First-principles data

hybrid DFT (HSE06) run on Hf5N2 (P-1), titanium on the hafnium site (TiHf) (site 3 of 3), 1 in 20 finished: D(E) averaged from about 0.4 eV below to about 0.4 eV above E_F = 0.398 states/eV per atom
SevenNet-0 (machine-learned potential) run on V2FePt6 (P-62m) (remark: not the ground state) finished: C44 = 25.34 GPa, VRH Poisson's ratio = 0.407, aggregate compressional wave velocity V_P = 4.091 km/s, transverse elastic wave velocity in the polycrystal = 1.618 km/s, elastic-constant Debye temperature T_D = 223.3 K
HSEsol run on La2Ru3CoGa4 (P-4m2) finished: D(E) averaged from about 0.4 eV below to about 0.4 eV above E_F = 0.419 states/eV per atom
DFT (PBEsol) run on Rh2Cd5 (Pbam), neutral Rh vacancy, 28-atom cell, Rh-rich finished: energy of formation = 0.9 eV
DFT (PBEsol) run on Ti2AlC MAX phase (P6_3/mmc), oxygen on the carbon site (OC), 1 in 8 finished: ΔE_sub = -3.7 eV
DFT (PBEsol) run on Ca6O5F (C2/m), (010)-oriented surface, 5.1 Å film finished: surface energy per unit area = 1.6 J/m2
MACE-MPA-0 (machine-learned potential) run on ScHfZr2N (P2/m), W substituting for Sc, 1 in 6 finished: ΔE_sub = 0.9 eV
DFT (r2SCAN) run on Pd3S (Cmcm), (100)-oriented surface, 14.6 Å film finished: calculated band gap E_g = 0.0 eV
hybrid DFT (HSE06) run on TlF, (010) film, about 9 Å thick, with In for the outermost Tl finished: calculated band gap E_g = 3.0 eV
DFT (r2SCAN) run on Y2RuCo (Fm-3m) finished: formation energy from the elements = -0.2 eV/atom
PET-OMat-S (machine-learned potential) run on RhCoP (P4/nmm), (101)-oriented surface, 9.0 Å film finished: surface energy per unit area = 1.9 J/m2
rMS-RPBEl run on Sc6PtCu5 (Cmmm), (010) surface, 13.6 Å film finished: work function = 3.3 eV
DFT (PBEsol) run on Ca3SiO (Imma), phosphorus on the oxygen site (PO), 1 in 6 finished: ΔE_sub = 6.1 eV
DFT (PBEsol) run on ordered W0.625Mo0.375 (R32), (10-10)-oriented surface, 10.2 Å film finished: work function = 4.5 eV
DFT (r2SCAN) run on Cu2CdGeSe2Te2 (Fmm2) finished: lattice constant a = 8.446 Å, b lattice parameter = 8.491 Å, c lattice constant = 11.52 Å
HISS run on Be12Pd (I4/mmm), Ni substituting for Pd, 1 in 4 finished: D(E) averaged from about 0.4 eV below to about 0.4 eV above E_F = 0.118 states/eV per atom
DFT (PBEsol) run on Pd7Ni5 (C2/m), (100)-oriented surface, 10.9 Å film finished: magnetization M = 0.5 μB/atom
DFT (r2SCAN) run on delafossite ScCuO2 (R-3m), La substituting for Sc, 1 in 13 finished: lattice constant a = 3.265 Å, c lattice constant = 17.01 Å, average distance from the dopant site to its 6 nearest neighbors = 2.376 Å, lattice volume change on a per-atom basis = 2.986 %
DFT (r2SCAN) run on Ag9Cu (P4/m), (110) surface, 18.0 Å film finished: work function = 4.0 eV
r²SCAN+rVV10 run on Rb2CdPb (Cmcm), bismuth on the lead site (BiPb), 1 in 8 (remark: doubtful) finished: ΔE_sub = -0.5 eV
optB88-vdW run on Ir2Rh (I4_1/amd), (001)-oriented surface, 22.9 Å film (remark: doubtful: it includes the strain energy of another functional's geometry) finished: surface energy per unit area = 2.9 J/m2
DFT-LDA run on TaGeTe4, bismuth on the germanium site (BiGe) in a sheet, 1 in 6 (remark: doubtful: it includes the strain energy of another functional's geometry) finished: ΔE_sub = 0.7 eV
hybrid DFT (HSE06) run on MgLa2Y (P4mm), (110)-oriented surface, 7.8 Å film (remark: doubtful: it includes the strain energy of another functional's geometry) finished: surface energy per unit area = 0.8 J/m2
DFT (r2SCAN) run on AmOCl (P4/nmm) (remark: doubtful) finished: D(E) averaged from about 0.4 eV below to about 0.4 eV above E_F = 0.761 states/eV per atom, spin polarisation in the vicinity of the Fermi level = 100 %
hybrid DFT (HSE06) run on ordered PbS0.5Se0.25Te0.25 (C2), neutral antisite sulfur on the tellurium sublattice (STe), 32-atom cell finished: mean outward NN displacement Δr around the defect = -0.145 Å, largest displacement of a host atom = 0.197 Å
DFT (r2SCAN) run on SnTe5 (P2/m), (100)-oriented surface, 21.9 Å film finished: average nearest-neighbor distance = 2.942 Å, slab thickness d between the centres of the outermost atoms = 20.42 Å, minimum distance between any two atoms = 2.804 Å
DFT (PBEsol) run on stannite Cu2ZnSnS4, mercury on the zinc site (HgZn), 1 in 4 finished: ΔE_sub = 1.3 eV
DFT (PBEsol) run on Ta2NbAg6 (R-3m) finished: D(E) averaged from about 0.4 eV below to about 0.4 eV above E_F = 0.368 states/eV per atom, arithmetic mean of the Voigt and Reuss shear moduli = 69.99 GPa, E_VRH = 184.2 GPa, highest Γ-point phonon frequency of the simulation cell = 209.9 1/cm, excess enthalpy over a mechanical mixture of P6/mmm NbAg2 and P6/mmm TaAg2 = -0.539 meV per atom, VRH Poisson's ratio = 0.316
B3LYP run on β-CuI (P-3m1), sulfur on the iodine site (SI), 1 in 18 finished: total spin moment per cell = 1 μ_B, largest atomic spin magnetic moment = 0.155 μ_B
DFT (r2SCAN) run on Nb3Se (Pm-3n) finished: VRH Poisson's ratio = 0.297, aggregate compressional wave velocity V_P = 5.656 km/s, transverse elastic wave velocity in the polycrystal = 3.037 km/s, elastic-constant Debye temperature T_D = 393.2 K
PET-OMat-S (machine-learned potential) run on Y6FeSn2 (P-62m) finished: arithmetic mean of the Voigt and Reuss shear moduli = 24.52 GPa, E_VRH = 63.42 GPa, C11 = 82.93 GPa, C12 = 28.39 GPa, C13 = 43.33 GPa, C33 = 64.57 GPa
DFT (r2SCAN) run on Si4CGe3 (P-4m2), tin on the germanium site (SnGe) (site 1 of 2), 1 in 12 finished: ΔE_sub = 1.1 eV